Calculated properties

r2SCAN+U gives AuV2O6 [P-1, no. 2] a mean on site force constant (Au) of 259 N/m, a mean on site force constant (V) of 609 N/m and a mean on site force constant (O) of 233 N/m.